compound & space group & method & result \\
\hline
BiSb3S2Te4 & R3m & r²SCAN+D3(BJ) & lowest zone-center optical phonon frequency (negative if imaginary) 11.02 1/cm \\
Ta3NbAs4S4 & Pm & MACE-MPA-0 (machine-learned potential) & polycrystalline shear modulus in the Voigt-Reuss-Hill approximation 44.50 GPa; aggregate Young's modulus Y (VRH) 118.6 GPa; VRH Poisson's ratio 0.333; polycrystalline longitudinal sound velocity 4.626 km s⁻¹; transverse acoustic velocity vT in polycrystalline form 2.317 km s⁻¹; elastic Debye temperature θD 296.6 K \\